[PBE] Zr4Mn2In5 (P2/m): largest spin moment on one atom = 1.620 μB
[optB88-vdW] CuMnO2 (P-1): net moment = 0.00 μB/atom
[rev-vdW-DF2] PbZnSe2 (P-6m2), at 2 gigapascals: calculated band gap = 0.00 eV
[optB88-vdW] In2GaSe2S2 (P3m1), at 2 GPa: density of states within about 0.2 eV of the Fermi level = 0.442 states/eV per atom